DFT results

1. Sr3BiP (Pnma): r2SCAN+rVV10 shear modulus G 18.1 GPa, Young's modulus E 46.2 GPa, negative ratio of transverse to axial strain 0.28, density 4.53 g cm⁻³, B 34.5 GPa, universal anisotropic index 0.22